First-principles data

ordered Mg<sub>0.5</sub>Zn<sub>0.5</sub>O (P3m1) (P3m1-ordered, unlike-pair fraction 38%) was studied in DFT-PBE, where its cell volume per atom equals 12.3 Å³ per atom.